{"formula": "SnF4(001)", "case": "reaction Sn* + 4 F* + NMe3(g) → Sn vacancy + SnF4(NMe3)(g) at a top Sn atom (originally bonded to 6 F), 1.65 nm² cell", "xc": "rev-vdW-DF2//r2SCAN+rVV10", "remark": "not checked against measurements", "overall energy of reaction per atom etched [eV]": 1.85}
{"formula": "sixfold-coordinated site on ScF3(100)", "case": "reaction Sc* + 3 F* + Ga(NMe2)3(g) → Sc vacancy + ScF2(NMe2)(g) + GaF(NMe2)2(g) at a top Sc atom (originally bonded to 6 F), 1.62 nm² cell", "xc": "r2SCAN+rVV10", "remark": "this method missed its lab check on which materials etch; includes a rearrangement of the surface; the vacancy's form may be peculiar to r2SCAN+rVV10", "overall energy of reaction per atom etched [eV]": 5.05}
{"formula": "ZrF4 bulk", "sg": "C2/c", "case": "etch reaction ZrF4(s) + 2 CH3CN(g) → ZrF4(CH3CN)2(g)", "xc": "RPBE//r2SCAN+rVV10", "remark": "only r2SCAN+rVV10 has a lab check's verdict", "overall energy of reaction per atom etched [eV]": -0.25}
{"formula": "bulk ZnCl2", "sg": "Pna21", "case": "etch reaction ZnCl2(s) + 2 H(Me2amd)(g) → Zn(Me2amd)2(g) + 2 HCl(g) (Me2amd = N,N'-dimethylacetamidinate)", "xc": "ωB97M-V//r2SCAN+rVV10", "remark": "only r2SCAN+rVV10 has a lab check's verdict", "overall energy of reaction per atom etched [eV]": 2.89}
{"formula": "CuBr bulk", "sg": "F-43m", "case": "etch reaction CuBr(s) + Hhfac(g) → Cu(hfac)(g) + HBr(g)", "xc": "rev-vdW-DF2//r2SCAN+rVV10", "remark": "only r2SCAN+rVV10 has a lab check's verdict", "overall energy of reaction per atom etched [eV]": 2.38}
{"formula": "α-AlF3(01-12) at its sixfold site", "case": "reaction Al* + 3 F* + Al(CH3)3(g) → Al vacancy + AlF2(CH3)(g) + AlF(CH3)2(g) at a top Al atom (originally bonded to 6 F), 1.92 nm² cell", "xc": "RPBE//r2SCAN+rVV10", "remark": "r2SCAN+rVV10 missed its lab check on which materials etch", "overall energy of reaction per atom etched [eV]": 2.89}
{"formula": "F-terminated m-HfO2(-111) (18.3 F nm⁻²)", "case": "reaction Hf* + 4 F* + Hacnac(g) → Hf vacancy + HfF3(acnac)(g) + HF(g) (acnac = 4-iminopent-2-en-2-olate) at a top Hf atom (originally bonded to 6 F; already out on the surface, 6.3 Å from its lattice site), in a rebuilt form of the surface, 1.31 nm² cell", "xc": "RPBE//r2SCAN+rVV10", "remark": "r2SCAN+rVV10 missed its lab check on which materials etch; the surface has many rebuilt forms, and lower ones may exist; the surface is metastable, as it has a lower form", "overall energy of reaction per atom etched [eV]": 1.01}
{"formula": "fluorinated MgO(111), with 13.1 F per nm²", "case": "reaction Mg* + 2 F* + 2 CH4(g) → Mg vacancy + Mg(CH3)2(g) + 2 HF(g) at a top Mg atom (originally bonded to 3 O and 3 F), 1.22 nm² cell", "xc": "RPBE//r2SCAN+rVV10", "remark": "r2SCAN+rVV10 missed its lab check on which materials etch", "overall energy of reaction per atom etched [eV]": 9.14}
{"formula": "GaF3(01-12) + 1 GaF3 unit", "case": "reaction Ga* + 3 F* + 2 HNMe2(g) → GaF(NMe2)2(g) + 2 HF(g) at the added Ga atom (originally bonded to 6 F), 2.01 nm² cell", "xc": "rev-vdW-DF2//r2SCAN+rVV10", "remark": "r2SCAN+rVV10 missed its lab check on which materials etch", "overall energy of reaction per atom etched [eV]": 2.84}
{"formula": "HfF4(100) + 1 HfF4 unit", "case": "reaction Hf* + 4 F* + Ga(NMe2)3(g) → HfF3(NMe2)(g) + GaF(NMe2)2(g) at the added Hf atom (originally bonded to 6 F), 1.52 nm² cell", "xc": "RPBE//r2SCAN+rVV10", "remark": "r2SCAN+rVV10 missed its lab check on which materials etch", "overall energy of reaction per atom etched [eV]": 0.14}
{"formula": "amorphous HfOF2", "case": "reaction Hf* + 4 F* + Zn(C2H5)2(g) → Hf vacancy + HfF3(C2H5)(g) + ZnF(C2H5)(g) at a top Hf atom (originally bonded to 6 F), 1.39 nm² cell", "xc": "r2SCAN+rVV10", "remark": "this method missed its lab check on which materials etch; one site of one small amorphous model", "overall energy of reaction per atom etched [eV]": 3.98}
{"formula": "CuCl (110) surface", "case": "reaction Cu* + Cl* + HI(g) → Cu vacancy + CuI(g) + HCl(g) at a top Cu atom (originally bonded to 3 Cl), 1.60 nm² cell", "xc": "HSE06-D3(BJ)//r2SCAN+rVV10", "remark": "r2SCAN+rVV10 missed its lab check on which materials etch; the whole slab distorted, so it may not be the real surface", "overall energy of reaction per atom etched [eV]": 2.45}